DFT results

spinel CdIn2O4, +1% uniaxial strain along [001] by DFT (r2SCAN) → E(ε) − E(0) 0.377 meV atom⁻¹, uniaxial normal stress (compression negative) 0.882 GPa